HSE06 predicts that Y₂PbO₅ (space group Pbam) has a calculated band gap of 2.4 eV.
r2SCAN+rVV10 predicts that RbPdTe (space group C2/m) has a quadrupole coupling size (Pd) of 69.5 MHz, a highest NQR line (Pd) of 18.4 MHz, a field gradient Vzz (Te) of -36.1 ×10²¹ V/m² and a field gradient's asymmetry (Te) of 0.20.
r²SCAN predicts that CaGeP₂ (space group C2/c) has a distance to the next valence band of 0.00 eV.
r²SCAN predicts that VFe2Ru (space group F-43m) has a plasma frequency of 3.03 eV, a rms Fermi velocity of 3.46 ×10⁵ m/s, a resistivity times mean free path of 20.8 ×10⁻¹⁶ Ω m² and a spin polarisation of current of -23 %.
HSE06 gives IrRaCl₆ (space group C2/c) a calculated least direct gap of 1.32 eV.
r²SCAN gives Pd₆Mg₂B (space group Fm3̄m) a reflectance (450 nm) of 60 %, a reflectance (550 nm) of 63 %, a reflectance (633 nm) of 63 % and a reflectance (650 nm) of 63 %.
r²SCAN predicts that In3GeO6 (space group Cmc21) has an elastic constant (C11) of 202 GPa, an elastic constant (C12) of 118 GPa, an elastic constant (C13) of 92.2 GPa, an elastic constant (C22) of 229 GPa, an elastic constant (C23) of 102 GPa and an elastic constant (C33) of 238 GPa.
r²SCAN gives Al₁₂InMg₁₆ (space group Cm) an elastic constant (C46) of -1.4 GPa.
HSE06 gives KNaMnH9 (space group Pnma) a calculated band gap of 5.5 eV.
r²SCAN predicts that Pd₂YB (space group P6₂22) has a states at the Fermi level per eV per atom of its element (Y 4d) of 0.41, a states at the Fermi level per eV per atom of its element (Pd 4d) of 0.063 and a states at the Fermi level per eV per atom of its element (B 2p) of 0.16.
r²SCAN gives HfPd7Au4 (space group P-1) a calculated band gap of 0.0 eV.
HSE06 predicts that cobalt(III) phosphate (CoPO₄) (space group P2₁/c) has a calculated least direct gap of 3.00 eV.
r²SCAN predicts that CaYCuSe3 (space group P21/m) has an electron effective mass of 0.50 m_e.
r²SCAN predicts that Pd₉Sc₂Ba (space group R3̄m) has an electrons per atom (filled shells, Ba 5p) of 5.9, a band centre from the Fermi level (filled shells, Ba 5p) of -12.95 eV, an electrons per atom (filled shells, Sc 3d) of 1.6, a band centre from the Fermi level (filled shells, Sc 3d) of -2.51 eV, an electrons per atom (filled shells, Pd 4d) of 9.4 and a band centre from the Fermi level (filled shells, Pd 4d) of -2.78 eV.
r²SCAN predicts that Mo₂Ti (space group I4/mmm) has a permittivity at 633 nm (ε1) of 0.15 and a permittivity at 633 nm (ε2) of 32.
r2SCAN+U gives VTlRb₂OF₅ (space group I4mm) an electron effective mass of 21.00 m_e.